HSE gives the (100) surface plane of KAg2VO4 (I-42m, No. 121) (8.7 Å film) a calculated band gap Eg of 2.63 eV. PET-MAD-S 1.6 (machine-learned potential) predicts that the (010) surface plane of Ba2IrO3 (Immm, No. 71) (6.0 Å film) has a surface formation energy of 1.27 J m-2. r²SCAN gives Al3InNPAs2 (Pmm2, No. 25) a mixing energy relative to In4NPAs2 and Al4NPAs2 in the Pmm2 structure of -12.10 meV atom⁻¹. r²SCAN predicts that the (110) surface plane of ScAuCuGa (F-43m, No. 216) (4.5 Å film) has a surface formation energy of 1.23 J m-2. r2SCAN+SOC gives Li(Ni) in V6PtNi (Pm-3, No. 200) (1 in 4) a DOS within ~0.4 eV of EF of 1.122 states/eV per atom. SOGGA predicts that Y5Ag2In (I4/mcm, No. 140) has a DOS within ~0.4 eV of EF of 1.266 states/eV per atom. GGA-PBEsol predicts that the (100) surface plane of HfNb2N (P4/nmm, No. 129) (6.5 Å film) has a DOS within ~0.2 eV of EF of 0.912 states/eV per atom. GGA-PBEsol gives the (010) surface plane of SrPtZn (Pnma, No. 62) (4.4 Å film) a work function of 2.67 eV. rVV10 gives the (010) surface plane of PtPdTe2Se2 (P2_1/c, No. 14) (16.3 Å film) a work function of 4.98 eV. r²SCAN gives SnGe5C2 (Pmm2) a ρ of 6.167 g/cm³, a mean nearest-neighbour distance of 2.122 Å, an a-axis lattice constant of 2.735 Å, a lattice parameter b of 8.902 Å, a c-axis lattice parameter of 5.595 Å and an average nearest-neighbor distance for germanium atoms of 2.218 Å. SevenNet-0 (machine-learned potential) predicts that H(i)^{0} in In6AlAs6Sb (R3m, No. 160) (42-atom cell, from the pure elements) has a ΔEf of 0.51 eV. rVV10 predicts that MoSCl3 (P-1, No. 2) has a maximum local spin moment of 0.734 Bohr magnetons.